First-principles data

We ran HSE06 on r²SCAN geometries on an O atom (bonded to 1 In and 2 Ga at 1.85 to 2.17 Å) in a-InGaO (In:Ga = 1:2) (defect-free, quenched sample 4) (remark: such values missed their lab check; a learned potential made the glass) and found that its ¹⁷O quadrupole coupling constant (C_Q) is 5.35 MHz.
We ran HSE06 on r²SCAN geometries on an O atom (bonded to 3 Ga; 3.33 Å from the defect) (the lower in coupling of 2 such) at an O vacancy (charge +2; the missing O was bonded to 3 Ga; nearest metals Ga at 1.7 Å, Ga at 2.0 Å, Ga at 2.8 Å, Ga at 3.3 Å and Ga at 3.3 Å) in amorphous Ga2O3 (remark: such values missed their lab check; a learned potential made the glass; includes a lasting rearrangement of the glass) and found that its ¹⁷O quadrupole coupling constant (C_Q) is 6.72 MHz.
We ran DFT (r2SCAN) on an O atom (bonded to 2 Ga and 1 Zn; 3.89 Å from the defect) at interstitial H (charge +1; as a hydroxyl; nearest metals Zn at 2.3 Å, Ga at 2.3 Å, Zn at 2.4 Å, Ga at 2.6 Å and Ga at 2.6 Å) in a-GaZnO (Ga:Zn = 1:1) (remark: such values missed their lab check; a learned potential made the glass; the sign means little, as η is near 1) and found that its ¹⁷O quadrupole coupling constant (C_Q) is 4.53 MHz and its asymmetry parameter η of the electric field gradient tensor is 1.
We ran HSE06 on r²SCAN geometries on an O atom (bonded to 4 In at 2.06 to 2.58 Å) in amorphous InGaZnO_x (In/Ga/Zn molar ratio 10/1/1) (defect-free, quenched sample 5) (remark: such values missed their lab check; a learned potential made the glass) and found that its ¹⁷O quadrupole coupling constant (C_Q) is -1.37 MHz.
We ran HSE06 on r²SCAN geometries on an O atom (bonded to 3 In and 1 Zn; 3.13 Å from the defect) at an O vacancy (charge 0; the missing O was bonded to 3 In; nearest metals In at 1.8 Å, In at 2.0 Å, In at 2.5 Å, Zn at 3.4 Å and Ga at 3.5 Å) in amorphous InGaZnO_x (In/Ga/Zn molar ratio 2/3/1) (remark: such values missed their lab check; a learned potential made the glass) and found that its ¹⁷O quadrupole coupling constant (C_Q) is 1.37 MHz.
When an O atom (bonded to 2 Ga; 2.83 Å from the defect) at an O vacancy holding one H (charge -1; as H on metal; the missing O was bonded to 1 In and 2 Ga; nearest metals Ga at 1.8 Å, In at 2.1 Å, Ga at 2.1 Å, Ga at 3.4 Å and Ga at 3.6 Å) in amorphous In-Ga oxide (In:Ga = 1:5) is calculated with LAK on r²SCAN geometries (remark: such values missed their lab check; a learned potential made the glass; metals trap two of the electrons, and in HSE06 such forms are almost never as stable as charge +1), the ¹⁷O quadrupole coupling constant (C_Q) is -4.58 MHz.
We ran HSE06 on r²SCAN geometries on an O atom (bonded to 3 In; 3.27 Å from the defect) at an O vacancy (charge +2; the missing O was bonded to 3 In; nearest metals In at 2.3 Å, In at 2.4 Å, In at 2.4 Å, In at 3.2 Å and In at 3.5 Å) in a-InZnO (In:Zn = 5:1) (remark: such values missed their lab check; a learned potential made the glass) and found that its ¹⁷O quadrupole coupling constant (C_Q) is 5.42 MHz.
We ran LAK on r²SCAN geometries on an O atom (bonded to 2 In and 2 Ga; 3.59 Å from the defect) at an O vacancy holding two H (charge +2; as one H on metal and a hydroxyl; the missing O was bonded to 2 In and 2 Ga; nearest metals Ga at 1.8 Å, In at 2.4 Å, Ga at 2.4 Å, In at 2.4 Å and Ga at 3.4 Å) in a-InGaO (In:Ga = 3:1) (remark: such values missed their lab check; a learned potential made the glass) and found that its ¹⁷O quadrupole coupling constant (C_Q) is -1.89 MHz.
We ran DFT (r2SCAN) on an O atom (bonded to 4 Zn; 3.77 Å from the defect) at interstitial H (charge +1; as a hydroxyl; nearest metals Zn at 2.4 Å, Zn at 2.4 Å, Zn at 2.6 Å, Zn at 2.6 Å and In at 2.6 Å) in amorphous In-Zn oxide (In:Zn = 1:3) (remark: such values missed their lab check; a learned potential made the glass) and found that its ¹⁷O quadrupole coupling constant (C_Q) is -1.43 MHz and its asymmetry parameter η of the electric field gradient tensor is 0.78.
When an O atom (bonded to 1 In and 3 Zn; 2.66 Å from the defect) at an O vacancy holding one H (charge +1; as H on metal; the missing O was bonded to 1 In and 3 Zn; nearest metals Zn at 1.7 Å, In at 1.9 Å, Zn at 2.2 Å, Zn at 2.7 Å and In at 3.3 Å) in a-InZnO (In:Zn = 1:2) is calculated with LAK on r²SCAN geometries (remark: such values missed their lab check; a learned potential made the glass), the ¹⁷O quadrupole coupling constant (C_Q) is -3.14 MHz.
We ran LAK on r²SCAN geometries on an O atom (bonded to 4 Ga; 3.43 Å from the defect) at interstitial H (charge +1; as a hydroxyl; nearest metals Ga at 2.3 Å, Ga at 2.8 Å, Ga at 2.9 Å, Zn at 2.9 Å and Ga at 3.1 Å) in a-GaZnO (Ga:Zn = 5:1) (remark: such values missed their lab check; a learned potential made the glass) and found that its ¹⁷O quadrupole coupling constant (C_Q) is 3.61 MHz.
When an O atom (bonded to 1 In and 2 Ga; to 2 In and 2 Ga without the defect; 3.32 Å from the defect) at interstitial H (charge -1; as a hydroxyl; nearest metals In at 2.4 Å, Ga at 2.4 Å, Ga at 2.5 Å, Ga at 2.8 Å and Ga at 3.1 Å) in amorphous In-Ga oxide (In:Ga = 1:1) is calculated with HSE06 on r²SCAN geometries (remark: such values missed their lab check; a learned potential made the glass; it may ionize in a larger cell; metals trap two of the electrons, and in HSE06 such forms are almost never as stable as charge +1), the ¹⁷O quadrupole coupling constant (C_Q) is 4.27 MHz.
When an O atom (bonded to 4 In; to 5 In without the defect; 2.76 Å from the defect) at an O vacancy holding one H (charge +1; as H on metal; the missing O was bonded to 4 In; nearest metals In at 2.0 Å, In at 2.2 Å, In at 2.3 Å, In at 2.6 Å and In at 3.6 Å) in a-InGaO (In:Ga = 2:1) is calculated with LAK on r²SCAN geometries (remark: such values missed their lab check; a learned potential made the glass), the ¹⁷O quadrupole coupling constant (C_Q) is -1.98 MHz.
When an O atom (bonded to 4 In; 3.24 Å from the defect) at an O vacancy holding one H (charge -1; as H on metal; the missing O was bonded to 4 In; nearest metals In at 1.9 Å, In at 2.2 Å, In at 2.4 Å, In at 2.4 Å and In at 3.4 Å) in a-In₂O₃ is calculated with DFT (r2SCAN) (remark: such values missed their lab check; a learned potential made the glass; it may ionize in a larger cell; metals trap two of the electrons, and in HSE06 such forms are almost never as stable as charge +1; includes a lasting rearrangement of the glass), the ¹⁷O quadrupole coupling constant (C_Q) is 1.82 MHz and the asymmetry parameter η of the electric field gradient tensor is 0.19.
We ran LAK on r²SCAN geometries on an O atom (bonded to 2 Ga and 1 Zn; 3.02 Å from the defect) at interstitial H (charge -1; as H on metal; nearest metals In at 1.7 Å, Ga at 1.8 Å, Ga at 2.5 Å, Zn at 3.1 Å and Ga at 3.4 Å) in amorphous InGaZnO_x (In/Ga/Zn molar ratio 1/2/1) (remark: such values missed their lab check; a learned potential made the glass; usually not the lowest form at this charge; includes a lasting rearrangement of the glass) and found that its ¹⁷O quadrupole coupling constant (C_Q) is 5.07 MHz.
When an O atom (bonded to 3 In; 3.64 Å from the defect) at interstitial H (charge +1; as a hydroxyl; nearest metals Zn at 2.4 Å, In at 2.6 Å, In at 2.8 Å, In at 2.9 Å and In at 3.0 Å) in a-InZnO (In:Zn = 2:1) is calculated with DFT (r2SCAN) (remark: such values missed their lab check; a learned potential made the glass; the structure isn't a minimum in HSE06), the ¹⁷O quadrupole coupling constant (C_Q) is 5.67 MHz and the asymmetry parameter η of the electric field gradient tensor is 0.38.
When an O atom (bonded to 1 In and 3 Zn; 2.65 Å from the defect) at an O vacancy holding one H (charge -1; as H on metal; the missing O was bonded to 1 In and 3 Zn; nearest metals Zn at 1.8 Å, Zn at 2.0 Å, Zn at 2.2 Å, In at 2.7 Å and Zn at 3.0 Å) in a-InZnO (In:Zn = 1:5) is calculated with DFT (r2SCAN) (remark: such values missed their lab check; a learned potential made the glass; it may ionize in a larger cell; metals trap two of the electrons, and in HSE06 such forms are almost never as stable as charge +1; includes a lasting rearrangement of the glass), the ¹⁷O quadrupole coupling constant (C_Q) is 1.29 MHz and the asymmetry parameter η of the electric field gradient tensor is 0.70.
We ran DFT (r2SCAN) on an O atom (bonded to 2 In and 2 Zn at 1.94 to 2.21 Å) in amorphous In-Zn oxide (In:Zn = 1:1) (defect-free, quenched sample 6) (remark: such values missed their lab check; a learned potential made the glass) and found that its ¹⁷O quadrupole coupling constant (C_Q) is -1.53 MHz and its asymmetry parameter η of the electric field gradient tensor is 0.32.
We ran HSE06 on r²SCAN geometries on an O atom (bonded to 2 In and 2 Zn; 2.80 Å from the defect) at an O vacancy (charge 0; the missing O was bonded to 2 In, 1 Ga and 1 Zn; nearest metals In at 2.3 Å, In at 2.4 Å, Zn at 2.5 Å, Ga at 3.0 Å and Zn at 3.2 Å) in amorphous InGaZnO_x (In/Ga/Zn molar ratio 2/1/3) (remark: such values missed their lab check; a learned potential made the glass) and found that its ¹⁷O quadrupole coupling constant (C_Q) is 2.92 MHz.
We ran LAK on r²SCAN geometries on an O atom (bonded to 2 Ga and 1 Zn; 2.46 Å from the defect) at an O vacancy holding two H (charge 0; as two H on metals; the missing O was bonded to 1 Ga and 3 Zn; nearest metals Ga at 1.6 Å, Zn at 2.1 Å, Zn at 2.2 Å, Zn at 2.7 Å and Zn at 3.4 Å) in amorphous InGaZnO_x (In/Ga/Zn molar ratio 1/3/6) (remark: such values missed their lab check; a learned potential made the glass) and found that its ¹⁷O quadrupole coupling constant (C_Q) is 4.41 MHz.
When an O atom (bonded to 1 Ga and 3 Zn; 3.30 Å from the defect) at an O vacancy holding one H (charge +1; as H on metal; the missing O was bonded to 1 Ga and 2 Zn; nearest metals Ga at 1.7 Å, Zn at 1.9 Å, Zn at 3.3 Å, Zn at 3.3 Å and Ga at 3.3 Å) in a-GaZnO (Ga:Zn = 1:2) is calculated with DFT (r2SCAN) (remark: such values missed their lab check; a learned potential made the glass), the ¹⁷O quadrupole coupling constant (C_Q) is -1.63 MHz and the asymmetry parameter η of the electric field gradient tensor is 0.83.
We ran DFT (r2SCAN) on an O atom (bonded to 1 In and 2 Ga; 3.65 Å from the defect) at an O vacancy (charge 0; the missing O was bonded to 1 In and 2 Zn; nearest metals Zn at 1.7 Å, Zn at 1.8 Å, In at 1.8 Å, In at 3.2 Å and Ga at 3.5 Å) in amorphous In-Ga-Zn oxide (In:Ga:Zn = 3:1:2) (remark: such values missed their lab check; a learned potential made the glass) and found that its ¹⁷O quadrupole coupling constant (C_Q) is 4.59 MHz and its asymmetry parameter η of the electric field gradient tensor is 0.56.
We ran HSE06 on r²SCAN geometries on an O atom (bonded to 2 Ga and 1 Zn at 1.85 to 1.94 Å) in amorphous In-Ga-Zn oxide (In:Ga:Zn = 1:3:2) (defect-free, quenched sample 8) (remark: such values missed their lab check; a learned potential made the glass) and found that its ¹⁷O quadrupole coupling constant (C_Q) is 3.00 MHz.
When an O atom (bonded to 1 In, 1 Ga and 1 Zn; 2.84 Å from the defect) at an O vacancy (charge +2; the missing O was bonded to 2 Ga and 2 Zn; nearest metals Ga at 1.7 Å, Zn at 2.1 Å, Ga at 2.5 Å, Zn at 2.7 Å and Ga at 3.1 Å) in amorphous InGaZnO4 of low density (4.75 g/cm³) is calculated with HSE06 on r²SCAN geometries (remark: such values missed their lab check; a learned potential made the glass; includes a lasting rearrangement of the glass), the ¹⁷O quadrupole coupling constant (C_Q) is 4.08 MHz.
When an O atom (bonded to 4 Zn; 3.10 Å from the defect) at interstitial H (charge +1; as a hydroxyl; nearest metals Zn at 2.4 Å, Ga at 2.5 Å, Zn at 2.6 Å, Ga at 2.6 Å and Zn at 2.8 Å) in a-GaZnO (Ga:Zn = 1:5) is calculated with DFT (r2SCAN) (remark: such values missed their lab check; a learned potential made the glass), the ¹⁷O quadrupole coupling constant (C_Q) is -2.09 MHz and the asymmetry parameter η of the electric field gradient tensor is 0.66.
We ran DFT (r2SCAN) on an O atom (bonded to 1 In and 2 Ga at 1.85 to 2.14 Å) in amorphous In-Ga-Zn oxide (In:Ga:Zn = 1:4:1) (defect-free, quenched sample 5) (remark: such values missed their lab check; a learned potential made the glass) and found that its ¹⁷O quadrupole coupling constant (C_Q) is 5.72 MHz and its asymmetry parameter η of the electric field gradient tensor is 0.81.
When an O atom (bonded to 2 In and 2 Zn; 3.11 Å from the defect) at an O vacancy holding one H (charge +1; as H on metal; the missing O was bonded to 1 In and 2 Zn; nearest metals Zn at 1.9 Å, Zn at 2.0 Å, In at 2.3 Å, Zn at 2.8 Å and Zn at 3.1 Å) in amorphous In-Ga-Zn oxide (In:Ga:Zn = 5:1:6) is calculated with DFT (r2SCAN) (remark: such values missed their lab check; a learned potential made the glass; includes a lasting rearrangement of the glass), the ¹⁷O quadrupole coupling constant (C_Q) is 2.02 MHz and the asymmetry parameter η of the electric field gradient tensor is 0.86.
When an O atom (bonded to 3 In; 3.46 Å from the defect) at an O vacancy (charge +2; the missing O was bonded to 3 In and 1 Zn; nearest metals In at 2.5 Å, In at 2.6 Å, Zn at 2.7 Å, In at 2.9 Å and In at 3.4 Å) in amorphous InGaZnO_x (In/Ga/Zn molar ratio 3/1/1) is calculated with HSE06 on r²SCAN geometries (remark: such values missed their lab check; a learned potential made the glass), the ¹⁷O quadrupole coupling constant (C_Q) is 6.55 MHz.
We ran DFT (r2SCAN) on an O atom (bonded to 3 Ga; 3.86 Å from the defect) at interstitial H (charge -1; as H on metal; nearest metals Ga at 1.6 Å, Ga at 2.7 Å, Zn at 3.0 Å, Zn at 3.0 Å and Ga at 3.1 Å) in a-GaZnO (Ga:Zn = 2:1) (remark: such values missed their lab check; a learned potential made the glass; usually not the lowest form at this charge) and found that its ¹⁷O quadrupole coupling constant (C_Q) is 4.00 MHz and its asymmetry parameter η of the electric field gradient tensor is 0.49.
When an O atom (bonded to 1 In, 2 Ga and 1 Zn; to 1 In, 1 Ga and 1 Zn without the defect; 3.21 Å from the defect) at an O vacancy with one H 4.2 Å away (charge -1; as H on metal; the missing O was bonded to 1 In and 3 Zn; the metals nearest to the vacant site are Ga at 1.5 Å, In at 1.8 Å, Zn at 2.5 Å, Zn at 2.6 Å and Zn at 3.3 Å) in amorphous InGaZnO_x (In/Ga/Zn molar ratio 1/1/4) is calculated with HSE06 on r²SCAN geometries (remark: such values missed their lab check; a learned potential made the glass; metals trap two of the electrons, and in HSE06 such forms are almost never as stable as charge +1), the ¹⁷O quadrupole coupling constant (C_Q) is 3.28 MHz.
We ran DFT (r2SCAN) on an O atom (bonded to 2 In, 1 Ga and 1 Zn; 3.27 Å from the defect) at an O vacancy holding two H (charge +2; as one H on metal and a hydroxyl; the missing O was bonded to 2 In and 2 Ga; nearest metals Ga at 1.7 Å, In at 2.3 Å, In at 2.4 Å, Ga at 2.6 Å and In at 3.5 Å) in amorphous InGaZnO_x (In/Ga/Zn molar ratio 3/2/1) (remark: such values missed their lab check; a learned potential made the glass; the sign means little, as η is near 1) and found that its ¹⁷O quadrupole coupling constant (C_Q) is 2.18 MHz and its asymmetry parameter η of the electric field gradient tensor is 0.90.